Calculated properties

Crystal & Case & Method & Result \\
\hline
elementary step CH$_{3}$OH* → CH$_{3}$O* + H* on the Al/Cu-terminated η2-CuAl(001) surface, with cell axes ordered b < c < a & - & rev-vdW-DF2 & O-H distance in the transition state (breaking bond) 1.32 Å; magnitude of the transition state's imaginary frequency (rigid slab) 1296 cm-1; net Bader charge on the adsorbate in the transition state -0.83 e; zero-point correction to the forward barrier -0.19 eV \\
HCOOH* + O* → HCOO* + OH* on Ru(0001) predosed to 5.9 O per nm² & lateral cell area: 1.02 nm² & rev-vdW-DF2 & O-H distance in the transition state (breaking bond) 1.27 Å; H-O distance in the transition state (forming bond) 1.17 Å; magnitude of the transition state's imaginary frequency (rigid slab) 696 cm-1; net Bader charge on the adsorbate in the transition state -0.92 e; zero-point correction to the forward barrier -0.13 eV \\